Simulation summary

With PBEsol+DMFT, we obtain for a neutral Mn-on-Ti antisite in TiMnO4 [P2/c] (24-atom cell) (remark: not the ground state) a max. long-lived d moment (PM state) of 2.944 Bohr magnetons and a largest instantaneous d-electron local moment of 3.145 Bohr magnetons.
With PBEsol+DMFT, we obtain for the neutral nitrogen vacancy (next to 6 V) in Zr4V2C3N3 [P3m1] (36 atoms per supercell) a max. long-lived d moment (PM state) of 1.393 Bohr magnetons and a largest instantaneous d-electron local moment of 2.155 Bohr magnetons.